H-terminated Si(100)-(2×1) (one H per dimer atom), etch step (*Si)2(*SiH)Si(OCH3) + HF(g) → (*Si)2SiF(OCH3) + *SiH2 (HF breaking the Si-Si dimer bond), computational cell spanning 1.18 nm² in the surface plane by r2SCAN+rVV10 -> zero-point correction to the activation barrier (from the adsorbed state) -0.16 eV, zero-point correction to the transition-state energy (relative to the separated reactants) -0.08 eV, zero-point correction to the adsorption energy before reaction 0.08 eV, zero-point correction to the reaction energy (from the separated reactants to the product) 0.03 eV
α-cristobalite SiO$_{2}$(101) surface with 4.9 single silanols/nm², etch step (*O)Si(OH)3 + HF(g) → *OH + SiF(OH)3(g) (HF breaking the last Si-O back bond; once the site has reacted with 2 H2O), computational cell spanning 1.63 nm² in the surface plane by r2SCAN+rVV10 -> zero-point correction to the activation barrier (from the adsorbed state) -0.06 eV, zero-point correction to the transition-state energy (relative to the separated reactants) 0.04 eV, zero-point correction to the adsorption energy before reaction 0.1 eV, zero-point correction to the reaction energy (from the separated reactants to the separated products) -0.01 eV